optB86b-vdW on r²SCAN geometries predicts that cobalt replacing tungsten in tungsten mononitride (WN) (Pm-3m) (rich limits set by the pure elements or spontaneous vacancies, ignoring other compounds) (remark: not checked against measurements) has a Co impurity formation energy in the W-rich limit, referenced to bulk Co of 2.14 eV and a Co impurity formation energy in the N-rich limit, referenced to bulk Co of 1.05 eV. DFT-r2SCAN gives phosphorus replacing oxygen in α-aluminum oxide (charge -1) a P self-force constant along the softest principal axis of 13.8 eV/Å², an intermediate principal on-site spring constant k_mid of phosphorus of 34.4 eV/Å² and a P self-force constant along the stiffest principal axis of 47.2 eV/Å². transition-state theory on r²SCAN+rVV10 gives the reaction O-[C3H9Si]* + HfCp2Cl2 → O-Hf(C5H5)2Cl* + [C3H9Si]Cl (HfCp2Cl2 = dichlorobis(cyclopentadienyl)hafnium) at a full inhibitor layer of (dimethylamino)trimethylsilane (bound by SiMe3(NMe2) + H* → SiC3H9* + C2H7N; 2.5 per nm²) on a-HfO2 with a surface OH coverage of 6.7 per nm² (1.19 nm² cell, gas at 10 Pa) (remark: not checked against measurements; a higher saddle may lie on the way; an unconfirmed saddle; one patch of a glass that a learned potential made; with estimated vibrations) a common logarithm of the net per-site reaction rate in s⁻¹ at 150 °C, competition from other reactions ignored of -32.5, a common logarithm of the net per-site reaction rate in s⁻¹ at 250 °C, competition from other reactions ignored of -26.4 and a common logarithm of the net per-site reaction rate in s⁻¹ at 350 °C, competition from other reactions ignored of -22.2. DFT-PBEsol gives non-polar orthorhombic (Pbcn) HfO2 with Al on 3.12% of the cation sites, Sc on 3.12% of the cation sites and compensating vacancies on 1.56% of the O sites (stress-free, one quasi-random Hf30AlScO63 cell) (remark: not checked against measurements) a shortest edge length of the pseudo-cubic unit cell of 4.904 Å, an intermediate-length cell edge in the pseudocubic setting of 5.187 Å and a max(apc, bpc, cpc) of 5.686 Å. BEEF-vdW on rev-vdW-DF2 geometries gives an ordered monolayer of the phosphonic acid C11H25O3P (R-PO(OH)2 → RPO3H* + ½ H2, R = undecyl) on adsorbate-free Co(0001) surface (4.76 molecules per nm², 1 per cell) (remark: this kind of calculation missed its lab check; such changes were mostly too negative) a coating-induced work function change of -1.55 eV. optB86b-vdW predicts that the WSe2/H-WSTe heterobilayer (AbA CbC stacking, Janus layer Te–W–S, all listed bottom to top) (sites lettered from the bottom, anions in capitals, strained to a common lattice) (remark: not checked against measurements) has a computed electronic band gap of 0.9 eV. B2GP-PLYP-D3(BJ)//ωB97X-D3(BJ) gives the gas-phase dissociative ionization e⁻ + SnMe3(CH2Ph) → SnMe2(CH2Ph)⁺ + CH3 + 2 e⁻ (remark: not checked against measurements) an Eth (thermochemical, 0 K) of 8.88 eV. DFT-HSE06 predicts that an Al atom (bonded to 4 O at 1.71 to 1.80 Å; 1.5 Å into the amorphous Al2O3 from the interface) in a stack of Al2O3 on the In-terminated (001) face of InP (remark: one small model of the interface) has a ground-state IAO charge of Al of 1.32 e. DFT-r2SCAN predicts that an O atom (bonded to 2 In and 1 Ga; 3.25 Å from the defect) at interstitial H (charge +1; as a hydroxyl; nearest metals Zn at 2.4 Å, In at 2.5 Å, Ga at 2.6 Å, Ga at 2.9 Å and In at 2.9 Å) in amorphous In-Ga-Zn-O (In:Ga:Zn = 3:1:2) (remark: such values missed their lab check; a learned potential made the glass; includes a lasting rearrangement of the glass) has a nuclear quadrupole coupling constant C_Q of ¹⁷O of 4.86 MHz and an electric field gradient asymmetry parameter of 0.45. HSE06 (partly with r²SCAN force constants) + T-matrix and Boltzmann transport predicts that nickel replacing carbon in zinc-blende silicon carbide (neutral) (remark: the same calculation in r2SCAN missed its lab check; may not be converged in the phonon mesh; from a small supercell, whose images affect the defect strongly) has a defect density required to reduce the lattice thermal conductivity by 10% at 300 K of 8.9e+17 per cm³ and a defect density required to reduce the lattice thermal conductivity by 50% at 300 K of 2e+19 per cm³. HISS gives a substitutional gold atom in germanium (Ge) (net spin 0 μB at charge +1 and 1 μB at charge 0) (remark: the spin is unsure; such values missed their lab check) a 0 K emission peak width (FWHM) for capture of a CBM electron by the +1 charge state of 0.07 eV. ωB97M-V/SMD//B3LYP-D4 gives the third transition state in the aqueous cleavage of the Ga-O bond of [Ga(OH)3-OSi(OH)3]⁻ (a cluster model of a silicate of Ga) by HF with H3O⁺ (3 further explicit waters, etchant at 1 mol/L, its parts already together, a path on which the metal first binds the new group; at this point: Ga-O breaks) a Wiberg bond index (WBI) for the Ga-O bond to the departing group of 0.13, an IAO atomic charge at the Ga centre of 1.40 e and an IAO atomic charge on the departing O atom of -0.89 e. transition-state theory with Eckart tunneling on r²SCAN-D4//ωB97X-D3(BJ) gives the gas-phase insertion pathway from WF6 + SiCl2 to W(SiCl2F)F5 (remark: the same calculation in ωB97M-V missed its lab check on rates; may be far slower at low pressure) a log10 k_HPL at 100 °C (k in cm³/molecule/s) of -19.3, a log10 k_HPL at 200 °C (k in cm³/molecule/s) of -18.3, a log10 k_HPL at 300 °C (k in cm³/molecule/s) of -17.5 and a log10 k_HPL at 400 °C (k in cm³/molecule/s) of -17.0. r²SCAN with a full core hole gives an O atom (neighbours Ga at 1.89 Å (which has 5 O), Zn at 1.93 Å (4 O), Zn at 1.95 Å (4 O), Zn at 2.20 Å (5 O)) in low-density amorphous InGaZnO4 (5.53 g/cm³) (defect-free, quenched sample 3, 1 eV broadening, energy scale calibrated to ZnO's measured peak) (remark: not checked against measurements; a learned potential made the glass) an O K-edge absorption cross section at the 1st of 4 peaks of 1.62 Mb, an O K-edge absorption cross section at the 2nd of 4 peaks of 0.64 Mb, an O K-edge NEXAFS cross section at the 3rd of 4 maxima of 0.57 Mb and an O K-edge absorption cross section at the 4th of 4 peaks of 0.43 Mb. DD-PBE0 on HSE06 geometries predicts that interstitial Ag in α-quartz SiO2 (P3221) (charge 0, spin 1/2, about C2 symmetry, nucleus: O with 2 Si at 1.60 to 1.63 Å, 3.68 Å from the atom with the most spin, mean of 2 alike) (remark: this charge is never the stable one) has an isotropic hyperfine parameter a for ¹⁷O of -9.93 MHz, an axial component of the ¹⁷O hyperfine tensor, (A∥ − A_iso)/2 of -1.59 MHz, a ¹⁷O nuclear quadrupole coupling e²Qq/h of -5.43 MHz and a net unpaired spin inside the atomic Voronoi polyhedron of 0.011 electrons. r²SCAN with a full core hole predicts that an O atom (neighbours Ga at 1.83 Å (which has 4 O), Ga at 1.83 Å (4 O), In at 2.11 Å (6 O)) in amorphous oxide of In and Ga in the atomic ratio 1:1 (defect-free, quenched sample 1, 1 eV broadening, energy scale calibrated to ZnO's measured peak) (remark: such values missed their lab check; a learned potential made the glass) has an O K-edge absorption onset at a cross section of 0.25 Mb of 532.85 eV, an O K-edge XAS centroid (528–548 eV) of 538.67 eV, a 1st peak energy in O K-XANES (of 2 peaks) of 534.8 eV and an O K-edge absorption peak energy (2nd of 2 peaks) of 537.3 eV. rev-vdW-DF2//r²SCAN+rVV10 predicts that a neutral Ge atom on Si's site in clean Si(001)-2×1, calculated in a cell of four dimers (1.18 nm² cell) (remark: r2SCAN+rVV10 missed its lab check) has a segregation energy from the ninth atomic layer to the top atomic layer (negative if favourable) of -0.42 eV, a segregation energy from the ninth atomic layer to the second atomic layer (negative if favourable) of -0.05 eV, a segregation energy from the ninth atomic layer to the third atomic layer (between the dimer rows) (negative if favourable) of -0.05 eV, a segregation energy from the ninth atomic layer to the third atomic layer (under a dimer row) (negative if favourable) of 0.02 eV, a segregation energy from the ninth atomic layer to the fourth atomic layer (between the dimer rows) (negative if favourable) of -0.04 eV and a segregation energy from the ninth atomic layer to the fourth atomic layer (under a dimer row) (negative if favourable) of 0.02 eV. ωB97M-V/SMD//B3LYP-D4 gives the aqueous substitution reaction between H3PO4 and Sn(OH)3(OIn(OH)2(H2O)) yielding Sn(OH)3(OP(O)(OH)2) and In(OH)3(H2O) (undissociated molecules at 1 mol/L in pure water, no explicit solvent) (remark: checked against only a few measurements) a reaction free energy at 25 °C of -5.4 kJ/mol and an electronic reaction energy of 5.8 kJ/mol. HSE06-D3(BJ)//r²SCAN+rVV10 predicts that the etch step (*N)2SiF2 + HF(g) + HF(g) → (*N)SiF3 + *NH + HF(g) (HF breaking the Si-N back bond, with a second HF as the proton's relay; once the site has reacted with 1 HF) on a-Si3N4 (4.3 F nm⁻², 4.3 NH nm⁻²) (at the Si that starts bonded to F at 1.58, F at 1.58, N at 1.72 and N at 1.74 Å, whose 1.72 Å bond breaks, 1.16 nm² cell) (remark: r2SCAN+rVV10 missed its lab check on barriers; its edge-sharing tetrahedra may be unusually reactive; one patch of a glass that a learned potential made; one site of one small amorphous model; the saddle covers only part of the step; the surface is metastable, as it has a lower form) has a forward barrier from the adsorbed state of 0.88 eV, a barrier height relative to the separated reactants of -0.02 eV and an Ea,rev (from adsorbed products) of 1.62 eV. harmonic transition-state theory on r²SCAN+rVV10//rev-vdW-DF2 gives H transfer from adsorbed H2O to adsorbed acac, giving Hacac* + OH*, on Ni(111) (Hacac: acetylacetone (enol), acac: acetylacetonate) (remark: the same calculation in rev-vdW-DF2 missed its lab check on barriers) a log10 of the forward rate constant in s⁻¹ at 200 °C, per site at unit coverages of 10.8, a log10 of the forward rate constant in s⁻¹ at 300 °C, per site at unit coverages of 10.9, a log10 of the forward rate constant in s⁻¹ at 400 °C, per site at unit coverages of 11.0 and a log10 of the reverse rate constant in s⁻¹ at 300 °C, per site at unit coverages of 12.0. B3LYP-D4/C-PCM gives the intermediate in the aqueous cleavage of the In-O bond of In(OH)2(H2O)-OSn(OH)3 (a cluster model of an oxide of In, Ga, Zn or Sn, such as IGZO or ITO) by HCl (3 further explicit waters, etchant at 1 mol/L, its parts already together, a path on which the metal first binds the new group; at this point: with the bond whole and a new group other than water on the metal) an In–O_LG distance (LG: leaving group) of 2.189 Å, an In–Cl distance to the incoming group of 2.489 Å and an angle subtended at the central atom by the added group and the leaving group of 89 deg. CCSD(T)//ωB97X-D3(BJ) predicts that dissociative electron attachment to gas-phase SOCl yielding SCl⁻ + O (remark: not checked against measurements) has an Eth (thermochemical, 0 K) of 2.21 eV. PBE0-D3(BJ)/SMD//B3LYP-D4 predicts that the aqueous cleavage of the Ti-N bond of Ti(OOH)(OH)2-NHTi(OH)3 (a cluster model of titanium nitride in peroxide) by HF2⁻ (3 further explicit waters, etchant at 1 mol/L, a path on which the metal first binds the new group) (remark: this method missed its lab check; includes the metal's uptake of water; the metal may hold too few waters; forms with a further bridge, which can be much lower, were left out) has a Gibbs free energy of association of the separated reactants into the reactant complex at 25 °C of 1.7 kJ/mol, a ΔG at 25 °C from the separated reactants to the first transition state (Ti–F bond formation with hydrogen transfer) of 24.9 kJ/mol, a relative Gibbs energy of intermediate 1 (bond intact, new group other than H2O on the metal center, 25 °C, separated reactants = 0) of -21.8 kJ/mol, a ΔG‡(TS2) with respect to the separated reactants for Ti–F bond formation at 25 °C of 0.6 kJ/mol, a free energy of intermediate 2, with the bond unbroken and a new non-aqua ligand on the metal centre, relative to the isolated reactants at 25 °C of -49.1 kJ/mol and a Gibbs free energy of TS3 (Ti-N bond cleavage) relative to the separated reactants at 25 °C of -26.1 kJ/mol. ωB97X-D3(BJ) predicts that gaseous IrCp(cod)⁻ (doublet, anion of: (1,5-cyclooctadiene)(cyclopentadienyl)iridium) (remark: the ion is at best metastable) has a shortest Ir–C bond length (central atom to ligand) of 2.095 Å, a longest center-to-ligand Ir–C distance of 2.871 Å and a Cp-Ir-cod angle of 176 degrees. r²SCAN on r²SCAN+rVV10 geometries predicts that intact adsorbed NH3 on bare Si(100), with buckled dimers (p(2×2)) (coverage 0.85 per nm²) has a ΔE_vac (adsorbate-covered minus adsorbate-free surface) of -0.85 eV. RPBE-D3//r²SCAN+rVV10 gives Si(OEt)4 adsorbed on bare rutile TiO2(110) (coverage 0.87 per nm², intact) (remark: not checked against measurements; depends on the slab's thickness; at best metastable, as a reacted form is lower in r2SCAN+rVV10) an Ead (negative values indicate attraction to the surface) of -1.92 eV. DFT-r2SCAN predicts that a Ga atom (bonded to 4 O; 3.81 Å from the defect) at an O vacancy (charge 0; the missing O was bonded to 1 In, 1 Ga and 2 Zn; nearest metals Ga at 1.6 Å, Zn at 1.7 Å, In at 2.4 Å, Zn at 2.6 Å and Zn at 3.3 Å) in amorphous In-Ga-Zn-O (In:Ga:Zn = 1:1:4) (remark: such values missed their lab check; a learned potential made the glass) has a NQCC C_Q for Ga-71 of 9.9 MHz and an electric field gradient asymmetry parameter of 0.33. DFT-r2SCAN predicts that an O atom (bonded to 4 In at 2.17 to 2.23 Å) in non-crystalline In2O3 (defect-free, quenched sample 2) (remark: such values missed their lab check; a learned potential made the glass) has a nuclear quadrupole coupling constant C_Q of ¹⁷O of 2.64 MHz and an electric field gradient asymmetry parameter of 0.46. DFT-r2SCAN predicts that an In atom (bonded to 5 O; 2.16 Å from the defect) at an O vacancy (charge +2; the missing O was bonded to 3 In and 1 Ga; nearest metals Ga at 2.1 Å, In at 2.2 Å, In at 2.6 Å, In at 2.6 Å and Ga at 3.3 Å) in amorphous oxide of In and Ga in the atomic ratio 2:1 (remark: such values missed their lab check, which had only other elements; a learned potential made the glass) has an indium-115 quadrupolar coupling C_Q of 208 MHz and an electric field gradient asymmetry parameter of 0.23. BEEF-vdW on rescaled rev-vdW-DF2 geometries gives Ti_Si in TaSi2(10-12) (Si-terminated, top-plane site) (remark: the same calculation in rev-vdW-DF2 missed its lab check on pure metals) a Ti-for-Si substitution energy vs. solid titanium and silicon of 1.17 eV and an energy change on moving the impurity to this site from an equivalent site 4.2 Å below the surface of 0.19 eV. PW6B95-D3(BJ)//ωB97X-D3(BJ) predicts that the encounter complex for gas-phase conversion of Al(CH3)2Cl and Al(C2H5)3 into Al(C2H5)(CH3)Cl and Al(C2H5)2(CH3) by ligand exchange (singlet) (remark: not checked against measurements) has a ΔH(298 K) relative to separated reactants of -110.9 kJ/mol. r²SCAN-D4//ωB97X-D3(BJ) predicts that the gas-phase negative-ion formation process CrCl + e⁻ → Cl + Cr⁻ (remark: not checked against measurements) has an Eth (thermochemical, 0 K) of 3.52 eV.